* In2Al6As3Sb5 [R3m, No. 160], Te-for-Sb substitution (Te_Sb) (site 5 of 5), 1/15 substitution: r2SCAN theoretical gap between filled and empty levels 0.000 eV
* C40 chromium disilicide, Ru-for-Si substitution (Ru_Si), 1/18 substitution: LDA theoretical gap between filled and empty levels 0.000 eV
* Mn-Co-Al compound Mn2CoAl [F-43m, No. 216], Re-for-Co substitution (Re_Co), 1/8 substitution: B1WC (remark: doubtful) theoretical gap between filled and empty levels 0.000 eV, net spin moment of the cell 62 μB, largest spin moment on one atom 3.698 μB
* Ta-Fe-Al compound TaFe2Al [P4/mmm, No. 123], Zn-for-Al substitution (Zn_Al), 1/8 substitution: optB88-vdW theoretical gap between filled and empty levels 0.000 eV
* Pb3CdSeTe3 [Pmmm]: HSE06 theoretical gap between filled and empty levels 0.129 eV
* wurtzite-derived magnesium germanium nitride, Bi-for-Mg substitution (Bi_Mg), x_Bi = 12.5%: HISS theoretical gap between filled and empty levels 1.520 eV, net spin moment of the cell 1 μB, largest spin moment on one atom 0.199 μB
* MgHg5SeTe5 [P1, No. 1], neutral Hg monovacancy (V_Hg) (site 3 of 5), cell size N_atoms = 36: r2SCAN theoretical gap between filled and empty levels 0.000 eV
* AlB5P5As [Pm, No. 6], neutral P monovacancy (V_P) (site 3 of 5), cell size N_atoms = 24: LDA theoretical gap between filled and empty levels 0.000 eV
* Hg6ZnSe3Te4 [Cm, No. 8], neutral Te monovacancy (V_Te) (site 1 of 4), cell size N_atoms = 42: HSE06 theoretical gap between filled and empty levels 0.037 eV
* Ru-Al compound RuAl2 [Fddd, No. 70], Br-for-Ru substitution (Br_Ru), 1/8 substitution: r2SCAN theoretical gap between filled and empty levels 0.000 eV
* Sn4Ge9Si3 [P1, No. 1], In-for-Ge substitution (In_Ge) (site 7 of 9), 1/18 substitution: N12 theoretical gap between filled and empty levels 0.000 eV
* Fr2NaTlCl6 (francium sodium thallium chloride) [Fm-3m, No. 225]: HSE06 theoretical gap between filled and empty levels 3.109 eV